First-principles data

Calculations on the gas-phase reaction Ru(PhEt)(dmbd) → Ru(dmbd) + PhEt (PhEt: ethylbenzene, dmbd: 2,3-dimethylbutadiene) with a collision-limit estimate on PBE0-D3(BJ) (remark: not checked against measurements) yield an upper bound on log10(k∞/s⁻¹) at 200 °C of -12.7, an upper bound on log10(k∞/s⁻¹) at 300 °C of -6.9 and an upper bound on log10(k∞/s⁻¹) at 400 °C of -2.8. Calculations on the bond scission of adsorbed CH2C(O)CHC(CH2)O that gives CH2C(O)CHC(CH)O* and H* on ruthenium (0001) with RPBE//rev-vdW-DF2 yield a barrier height from the adsorbed reactant to the transition state of 1.13 eV. Calculations on perovskite BaTiO3 with 1 V_Ba + 1 V_O per 8 f.u. (zero-stress geometry with Cm symmetry, lowest-energy atomic arrangement found, axes chosen so that apc ≤ bpc ≤ cpc) with DFT (PBEsol) (remark: not checked against measurements; the cell is polar, so this may be a frozen ferroelectric's response; includes local shifts around the defects) yield an ionic polarization P_ion (nominal charges) of 17.8 μC cm⁻². With optB86b-vdW, we obtain for a parallel bilayer of ZrSe2 on GaSe midway between AbbA BcA and AbbA CaB stacking (sites lettered from the bottom, anions in capitals, strained to a common lattice) (remark: not checked against measurements; sensitive to the choice of valence shells) a total-energy difference E_tot − E_tot(AbbA BcA) of 21.75 meV per unit cell and an interlayer distance between facing atomic planes of 3.226 Å.